First-principles data

According to r²SCAN+U, CuPt2O4 (space group I41/a) has a heat of formation of -0.72 eV/atom.
At the DD-RSH-CAM with spin-orbit coupling level, MgCd2GeTe2Se2 (space group R3m) shows a calculated bandgap of 1.41 eV.
At the r²SCAN, from the Fermi surface level, PaTcGe (space group P4/nmm) shows a directionally averaged Drude plasma energy of 2.85 eV.
According to HSE06, Y2ThGe4Si8O4 (space group R-3m) has a calculated lowest direct bandgap of 1.75 eV.